First-principles data

| formula | space group | system | method | remark | result |
|---|---|---|---|---|---|
| Mn3Ir13 | Amm2 | - | DFT (LDA) | not the ground state | DOS within ~0.4 eV of EF 1.040 states/eV per atom; spin polarization P close to the Fermi level 7.22 %; largest atomic spin magnetic moment 2.334 μ_B |
| rhombohedral palladium platinum silicide PdPt₂Si₄ | R3̄m, rhombohedral | biaxial ε∥ = -0.8%, (0001) plane | PBEsol+DMFT | - | long-time d-shell moment in the paramagnet (maximum over sites) 0.006 μ_B; max. instantaneous d moment 0.772 μ_B; mass enhancement factor 1.004 |